Calculated properties

When Rh2UO6 (P42/mnm, no. 136) is calculated with r2SCAN, the calculated least direct gap is 0.72 eV.
We ran HSE06+D3 on AgCuInAlTe4 (I-4) and found that its calculated least direct gap is 1.56 eV, its calculated band gap with spin-orbit coupling is 1.34 eV, its density is 5.88 g/cm³ and its energy above competing phases is 2 meV/atom.
We ran HSE06 on potassium bichromate (C2/c, no. 15) and found that its calculated least direct gap is 4.23 eV.
We ran r²SCAN+U on trilayer nickelate La438 and found that its calculated least direct gap is 1.20 eV.
We ran HSE06 on CaSb2H2F14 (P21/c, no. 14) and found that its calculated least direct gap is 7.54 eV.
We ran HSE06 on Cu2ZnSnTe3Se (Cm, no. 8) and found that its calculated least direct gap is 0.51 eV and its calculated band gap with spin-orbit coupling is 0.24 eV.
When Rb2CdGeSe4 (I-42m, no. 121) is calculated with HSE06, the calculated least direct gap is 2.98 eV and the calculated band gap with spin-orbit coupling is 2.66 eV.
We ran HSE06 on Sb4Te5Se (P2/m) and found that its calculated least direct gap is 0.35 eV.